First-principles data

Calculations on Au1 Cu1 Pt2 [I4/mmm] (with the lattice vectors of Pt2CuZn) with r2SCAN yield an electronic density of states near the Fermi level (within about 0.2 eV) of 0.938 states/eV per atom, a mean Fermi speed of 3.656 10⁵ m/s, an unscreened plasma energy averaged over polarisation directions of 6.438 eV, a Drude ħω_p (ab-plane component) of 6.276 eV, a c-axis unscreened plasma energy of 6.749 eV and a directionally averaged resistivity–mean free path product of 7.357 10⁻¹⁶ Ω m². Calculations on In1 Sn1 [Pm-3m] with HSE03 (remark: doubtful: the k-mesh, or the interpolation on it, may be too coarse) yield an electronic density of states near the Fermi level (within about 0.2 eV) of 0.447 states/eV per atom.